Simulation summary

Q: What does DFT (r2SCAN) give for cubic perovskite SrCrO3 (space group Pm-3m)?
A: The rigidity modulus is 114 GPa and the Young's modulus is 285 GPa.

Task: estimate the r2SCAN+U result for MnScO3 (space group P63cm).
Answer: rigidity modulus 78 GPa and Young's modulus 207 GPa

Q: What does DFT (r2SCAN) give for Co8LaCa7N8 (space group No. 119)?
A: The rigidity modulus is 54 GPa and the Young's modulus is 138 GPa.

Task: estimate the DFT (r2SCAN) result for Mn6MoSc2 (space group No. 141).
Answer: rigidity modulus 62 GPa and Young's modulus 144 GPa